* baddeleyite-type HfO2, indium-niobium pair (In_Hf–Nb_Hf), charge +1, spin 1/2, about C1 symmetry, nucleus: O with 3 Hf at 2.04 to 2.15 Å, 2.73 Å from the atom with the most spin: HSE06 hybrid DFT ¹⁷O HFC principal value Aii (lowest in magnitude) 0.13 MHz, ¹⁷O HFC principal value Aii (second largest in magnitude) 0.53 MHz, oxygen-17 hyperfine interaction tensor eigenvalue farthest from zero -30.2 MHz, core contribution to the ¹⁷O Fermi contact term 8.53 MHz